Computed values

When a single O2 molecule in an interstitial position in amorphous 1:5 In-Ga oxide (at a site beside a void where it rests at charge 0 as a triplet O2 molecule, with O bonded to no metal, and O bonded to no metal) is calculated with HSE06 (relaxed in HSE06) (remark: a learned potential made the glass; not checked against measurements, and a related check on crystals missed; one site in one model), the E_CBM - E(0/-2) is 0.95 eV, the E_CBM - E(0/-1) is 1.22 eV and the E_CBM - E(-1/-2) is 0.69 eV.
When H on O's site in WO3 in P21/c (on the 4e site with 2 W neighbours at a mean 1.91 Å) is calculated with HSE06 (remark: a lower state may be missing; a less sure level; the host's gap is unsure; this method missed its lab check), the E_CBM - E(+1/0) is 0.33 eV.
When oxygen vacancy in amorphous In–Mg–O (In:Mg = 5:1) (mean over sites) is calculated with HISS (remark: a learned potential made the glass; not checked against measurements; leaves out sites that trap nothing, so probably too deep for the whole film; some of its traps are shallow in r2SCAN, and may ionise in a larger cell), the E_CBM - E(+2/0) is -0.32 eV, the E_CBM − ε(+2/0), with any energy-lowering hop made in each charge state is -0.49 eV and the +2/0 thermodynamic charge-state transition level below the conduction band minimum, one site for both charges is -0.04 eV.
When Co on Ti's site in tetragonal BaTiO3 in P4mm is calculated with HSE06 (remark: the perfect host is probably unstable at 0 K; less sure for a partly filled d or f shell; a charge may not be stable; the host's gap is unsure; this method missed its lab check), the E_CBM - E(-2/-3) is 0.06 eV.